DFT results

Within DFT (r2SCAN), bulk GaP (F-43m) in which 3.12% of the phosphorus sites are occupied by germanium (impurity density 7.7×10²⁰ cm⁻³) (regularly spaced neutral dopants, constrained to the pristine r2SCAN cell) (remark: not checked against measurements) is found to have a change from spin-orbit coupling in the Fermi level's depth in the band (undoped host with as many holes in rigid bands) of 0.026 eV.
Within DFT (r2SCAN), ZnTe (F-43m) with Sb on 1.56% of the Te sites (2.8×10²⁰ cm⁻³) (periodic array of neutral dopants, at the undoped r2SCAN+rVV10 lattice) (remark: not checked against measurements) is found to have a change from spin-orbit coupling in the Fermi level's depth in the band (undoped host with as many holes in rigid bands) of 0.095 eV.